compound	space group	system	functional	result
trigonal Nb₂C	No. 164	S incorporated on the C sublattice (S(C)), dopant: S, 16.7%	PW91	density of states N(E) averaged over approximately E_F ± 0.4 eV 0.491 states/eV per atom
TiMo3N4	P63/mmc	neutral Ti vacancy, 32-atom cell, from the pure elements	PET-OMat-S (machine-learned potential)	defect formation enthalpy ΔH_f 4.21 eV